Simulation summary

At the PBEsol level, Cd2YBiO4Br2 (Pm) shows an average bond length from Bi to its 4 closest atoms of 2.216 angstrom and an average bond length from Y to its 4 closest atoms of 2.203 angstrom.